## TaRu (P4/mmm), partner: MgO(001)
DFT-PBEsol results
adhesion energy per unit area on MgO(001) calculated with PBEsol: 2.23 J m⁻²
wetting ratio Wad/2γ with MgO(001) (PBEsol): 0.35

## TaZr2C2 (No. 15), partner: MgO(001), face: (1 0 -1)
DFT-PBEsol results
adhesion energy per unit area on MgO(001) calculated with PBEsol: 0.49 J m⁻²
wetting ratio Wad/2γ with MgO(001) (PBEsol): 0.12
interface energy with MgO(001) (PBEsol): 2.63 J m⁻²